First-principles data

DFT-r2SCAN run on Sc4In3Al (space group P4/mmm, No. 123), (104) surface, terminated by Sc4In3Al over Sc4In3Al finished: tensile surface stress τ averaged over in-plane directions = 1.3 N/m
DFT-r2SCAN run on MnIr5 (space group P2/m), (001) surface, ending in 2 Ir over MnIr finished: tensile surface stress τ averaged over in-plane directions = 3.9 N/m
r²SCAN+U+rVV10 run on K3Mo2Br9 (space group P63/m, No. 176), (0001) surface, terminated by K over 3 Br finished: tensile surface stress τ averaged over in-plane directions = 0.0 N/m
DFT-r2SCAN run on nickel monoboride (NiB) (space group I41/amd, No. 141), (101) surface, terminated by Ni over B and Ni finished: tensile surface stress τ averaged over in-plane directions = 1.5 N/m
DFT-r2SCAN run on NiRh2Se4 (space group C2/m), (20-1) surface, ending in Se over Rh, Se and Ni finished: tensile surface stress τ averaged over in-plane directions = 1.3 N/m
DFT-r2SCAN run on Sn2IF3 (space group Cmcm, No. 63), (172) surface, terminated by Sn2IF3 over Sn2IF3 finished: tensile surface stress τ averaged over in-plane directions = 0.0 N/m
DFT-r2SCAN run on Ca2CuZn2P3 (space group P63/mmc, No. 194), (10-12) surface, terminated by half a plane of Ca over Cu (out of CuP2), 2 P (out of CuP2), Zn, half a plane of Ca and Zn finished: tensile surface stress τ averaged over in-plane directions = -0.2 N/m
r²SCAN+rVV10 run on Bi3In3S8 (space group R-3m), (10-11) surface, ending in half a plane of Bi over In finished: tensile surface stress τ averaged over in-plane directions = 1.0 N/m